Compound; Space group; Case; Theory; Remark; Result
TiRh2Fe; No. 12; -; r²SCAN; doubtful: it relaxed to a cell whose proportions differ from the given one's by over 8%; "transverse speed of sound in a polycrystal 2.857 km/s; elastic Debye temperature 397.3 K"
V3Cr5; No. 65; neutral chromium-site vacancy (v_Cr) (site 3 of 3), 32 atoms/cell; GGA-PBEsol; -; density of states within about 0.4 eV of the Fermi level 0.875 states/eV per atom
Ba2SrMg; P4/mmm; Ca substituting for Mg, 1 in 8; optPBE-vdW; doubtful: it includes the strain energy of another functional's geometry; substitution energy 0.31 eV
TiZn3; -; film with its surfaces parallel to the (0001) planes, thickness of about 8 Å, with substitution of the outermost Zn by Cd; HSE; -; calculated band gap 0.00 eV
BaGa; R-3m; neutral O interstitial, 28-atom cell; GGA-PBEsol; doubtful: the moment doesn't fit the electron count, so bands are partly filled on this k-mesh; "net spin moment of the cell 0.717 μB; largest spin moment on one atom 0.013 μB"
YIrAl4Si2; P4/mmm; -; MS-PBEl; -; density of states within about 0.4 eV of the Fermi level 0.303 states/eV per atom
MgAgInSe3; No. 8; -; r²SCAN; -; electron effective mass 0.13 electron masses
Ti2ZrMoC4; No. 160; -; r²SCAN; -; density of states within about 0.2 eV of the Fermi level 0.253 states/eV per atom
Ta4GaTe3SeS4; No. 160; -; GGA-PBEsol; doubtful: the cell and its end members may not have kept one structure; energy of mixing from Ta4GaTe4S4 and Ta4GaSe4S4 in the F-43m structure 7.146 meV/atom
In3AlAs4(11-20) slab; No. 156; 6.3-Å-thick slab; HISS; -; ionization energy 5.90 eV
Ta2Mn7FeCd2; No. 6; -; GGA-PBEsol; -; "density of states within about 0.4 eV of the Fermi level 1.121 states/eV per atom; spin polarisation near the Fermi level 29.67 %; largest spin moment on one atom 1.506 μB; energy of mixing from TaFe4Cd and TaMn4Cd in the F-43m structure 2.442 meV/atom"
ScGaAl; No. 187; substitutional hafnium on the scandium site (HfSc), substitution level 1/12; SOGGA; -; density of states within about 0.4 eV of the Fermi level 0.352 states/eV per atom